wurtzite GaN [P63mc], +2% uniaxial strain along [1-100], other dimensions held by GW (G0W0 from PBE) => calculated direct band gap 2.325 eV; vs observed: unstrained GaN (P63mc): band gap = 3.39 eV (bulk)
ordered Sn₀.₂₅Ge₀.₇₅Te [R3̄m], +2.4% biaxial strain in the (10-10) plane by PBE => energy relative to the unstrained structure 9.362 meV/atom, average in-plane normal stress (+ tensile, − compressive) 2.077 GPa
ilmenite-type LiTaO3 [R-3] by PBEsol (remark: without LO-TO splitting) => maximum zone-center phonon frequency (no LO-TO splitting) 777 cm^-1
WSSe, 2D sheet by MACE-MPA-0 (machine-learned potential) => ΔEf -0.4 eV atom⁻¹
ordered Sr₀.₅Ca₀.₅ZrO₃ [P4/mmm] by rigid-ion Morse (force field) (remark: without LO-TO splitting) => maximum zone-center phonon frequency (no LO-TO splitting) 920 cm^-1
AuAg₂ [Fm3̄m] by LDA => calculated band gap Eg 0.0 eV
Pb₂HfNbO₆ [Fm3̄m] by SCAN => cell volume per atom 14 Å^3/atom
pyrochlore Sb₂Mn₂O₇ by r2SCAN+rVV10 (remark: not the ground state) => net magnetic moment μ 0.5 μ_B/atom